First-principles data

According to Boltzmann equation in the hybrid HSE06, orthorhombic PdK2As2 (Cmcm) (temperature: 300) has a direction-averaged lattice thermal conductivity κ_lat at 300 K from the HSE06 phonon BTE of 0.693 W/mK, a smallest principal value of the HSE06 BTE lattice thermal conductivity tensor at 300 K of 0.61 W/mK, a lattice thermal conductivity anisotropy ratio κ_max/κ_min at 300 K (BTE, HSE06) of 1.36, a phonon ⟨Γ/ω⟩ at 300 K (HSE06, BTE) of 5.18 % and a ratio of coherences' conductivity κ_C to total lattice thermal conductivity at 300 K (Boltzmann equation, HSE06) of 14.89 %.
At the Boltzmann equation in the hybrid HSE06 level, In2Si2O7 (C2/m) (temperature: 300) shows a direction-averaged lattice thermal conductivity κ_lat at 300 K from the HSE06 phonon BTE of 9.00 W/mK, a smallest principal value of the HSE06 BTE lattice thermal conductivity tensor at 300 K of 7.93 W/mK, a lattice thermal conductivity anisotropy ratio κ_max/κ_min at 300 K (BTE, HSE06) of 1.34, a phonon ⟨Γ/ω⟩ at 300 K (HSE06, BTE) of 1.64 % and a ratio of coherences' conductivity κ_C to total lattice thermal conductivity at 300 K (Boltzmann equation, HSE06) of 2.91 %.
According to Boltzmann equation in the hybrid HSE06, BiMnO3 (C2/c) (temperature: 300) (remark: without scattering by spins) has a direction-averaged lattice thermal conductivity κ_lat at 300 K from the HSE06 phonon BTE of 2.36 W/mK, a smallest principal value of the HSE06 BTE lattice thermal conductivity tensor at 300 K of 2.00 W/mK and a lattice thermal conductivity anisotropy ratio κ_max/κ_min at 300 K (BTE, HSE06) of 1.49.
According to Boltzmann equation in the hybrid HSE06, orthorhombic VScO3 (Ibca) (temperature: 300, grain: 50) (remark: without scattering by spins, k-mesh untested) has a direction-averaged lattice thermal conductivity κ_lat at 300 K from the HSE06 phonon BTE of 14.49 W/mK, a smallest principal value of the HSE06 BTE lattice thermal conductivity tensor at 300 K of 13.64 W/mK, a lattice thermal conductivity anisotropy ratio κ_max/κ_min at 300 K (BTE, HSE06) of 1.10 and a HSE06 mean lattice thermal conductivity κ_lat at 300 K including boundary scattering in 50 nm grains of 6.9 W/mK.
According to Boltzmann equation in the hybrid HSE06, rhombohedral LaTlSe2 (R-3m) (temperature: 300) has a direction-averaged lattice thermal conductivity κ_lat at 300 K from the HSE06 phonon BTE of 0.985 W/mK, a smallest principal value of the HSE06 BTE lattice thermal conductivity tensor at 300 K of 0.65 W/mK, a lattice thermal conductivity anisotropy ratio κ_max/κ_min at 300 K (BTE, HSE06) of 1.77, a phonon ⟨Γ/ω⟩ at 300 K (HSE06, BTE) of 4.81 % and a ratio of coherences' conductivity κ_C to total lattice thermal conductivity at 300 K (Boltzmann equation, HSE06) of 7.37 %.
At the Boltzmann equation in the hybrid HSE06 level, orthorhombic ScAsTe (Pnma) (temperature: 300) shows a direction-averaged lattice thermal conductivity κ_lat at 300 K from the HSE06 phonon BTE of 5.12 W/mK, a smallest principal value of the HSE06 BTE lattice thermal conductivity tensor at 300 K of 4.07 W/mK, a lattice thermal conductivity anisotropy ratio κ_max/κ_min at 300 K (BTE, HSE06) of 1.59, a phonon ⟨Γ/ω⟩ at 300 K (HSE06, BTE) of 0.97 % and a ratio of coherences' conductivity κ_C to total lattice thermal conductivity at 300 K (Boltzmann equation, HSE06) of 3.23 %.
According to Boltzmann equation in the hybrid HSE06, orthorhombic AlGa3N4 (Pmn21) (temperature: 300, grain: 50) has a direction-averaged lattice thermal conductivity κ_lat at 300 K from the HSE06 phonon BTE of 135.74 W/mK, a smallest principal value of the HSE06 BTE lattice thermal conductivity tensor at 300 K of 133.32 W/mK, a lattice thermal conductivity anisotropy ratio κ_max/κ_min at 300 K (BTE, HSE06) of 1.04, a phonon ⟨Γ/ω⟩ at 300 K (HSE06, BTE) of 0.34 %, a ratio of coherences' conductivity κ_C to total lattice thermal conductivity at 300 K (Boltzmann equation, HSE06) of 0.13 % and a HSE06 mean lattice thermal conductivity κ_lat at 300 K including boundary scattering in 50 nm grains of 18.0 W/mK.
According to Boltzmann equation in the hybrid HSE06, monoclinic WCaSr2O6 (P21/c) (temperature: 300) has a direction-averaged lattice thermal conductivity κ_lat at 300 K from the HSE06 phonon BTE of 2.60 W/mK, a smallest principal value of the HSE06 BTE lattice thermal conductivity tensor at 300 K of 2.42 W/mK, a lattice thermal conductivity anisotropy ratio κ_max/κ_min at 300 K (BTE, HSE06) of 1.16, a phonon ⟨Γ/ω⟩ at 300 K (HSE06, BTE) of 3.41 % and a ratio of coherences' conductivity κ_C to total lattice thermal conductivity at 300 K (Boltzmann equation, HSE06) of 15.75 %.
According to Boltzmann equation in the hybrid HSE06, takedaite (tricalcium diborate) (temperature: 300) has a direction-averaged lattice thermal conductivity κ_lat at 300 K from the HSE06 phonon BTE of 1.67 W/mK, a smallest principal value of the HSE06 BTE lattice thermal conductivity tensor at 300 K of 1.54 W/mK, a lattice thermal conductivity anisotropy ratio κ_max/κ_min at 300 K (BTE, HSE06) of 1.13, a phonon ⟨Γ/ω⟩ at 300 K (HSE06, BTE) of 6.40 % and a ratio of coherences' conductivity κ_C to total lattice thermal conductivity at 300 K (Boltzmann equation, HSE06) of 49.00 %.
At the Boltzmann equation in the hybrid HSE06 level, rhombohedral MoY6O12 (R-3) (temperature: 300) shows a direction-averaged lattice thermal conductivity κ_lat at 300 K from the HSE06 phonon BTE of 3.17 W/mK, a smallest principal value of the HSE06 BTE lattice thermal conductivity tensor at 300 K of 2.87 W/mK, a lattice thermal conductivity anisotropy ratio κ_max/κ_min at 300 K (BTE, HSE06) of 1.31, a phonon ⟨Γ/ω⟩ at 300 K (HSE06, BTE) of 3.39 % and a ratio of coherences' conductivity κ_C to total lattice thermal conductivity at 300 K (Boltzmann equation, HSE06) of 19.26 %.
At the Boltzmann equation in the hybrid HSE06 level, tetragonal BeCu2GeTe4 (I-42m) (temperature: 300) (remark: k-mesh untested) shows a direction-averaged lattice thermal conductivity κ_lat at 300 K from the HSE06 phonon BTE of 11.53 W/mK, a smallest principal value of the HSE06 BTE lattice thermal conductivity tensor at 300 K of 9.11 W/mK and a lattice thermal conductivity anisotropy ratio κ_max/κ_min at 300 K (BTE, HSE06) of 1.40.
At the Boltzmann equation in the hybrid HSE06 level, rhombohedral Cd4HgS5 (R3m) (temperature: 300) shows a direction-averaged lattice thermal conductivity κ_lat at 300 K from the HSE06 phonon BTE of 4.26 W/mK, a smallest principal value of the HSE06 BTE lattice thermal conductivity tensor at 300 K of 2.59 W/mK, a lattice thermal conductivity anisotropy ratio κ_max/κ_min at 300 K (BTE, HSE06) of 1.97, a phonon ⟨Γ/ω⟩ at 300 K (HSE06, BTE) of 1.75 % and a ratio of coherences' conductivity κ_C to total lattice thermal conductivity at 300 K (Boltzmann equation, HSE06) of 2.80 %.